First-principles data

| compound | system | theory | remark | change in Griffith work of interfacial separation per solute atom (Rice-Wang, negative if embrittling), solute at the energetically preferred site on either fracture surface [eV] |
|---|---|---|---|---|
| Nb at the Σ9 (114)[1-10] symmetric tilt grain boundary in bcc Mo | one solute atom per 0.84 nm² | RPBE | only its sign in r2SCAN was checked against measurements | 0.38 |
| fluorine impurity at the (10-11)[1-210] symmetric tilt boundary in hexagonal close-packed ruthenium | solute coverage of one atom per 0.66 nm² | DFT-PBEsol | only its sign in r2SCAN was checked against measurements | -4.71 |
| P at the Σ11 (113)[1-10] symmetric tilt grain boundary in fcc Cu | one solute atom per 0.85 nm² | RPBE | only its sign in r2SCAN was checked against measurements | -0.92 |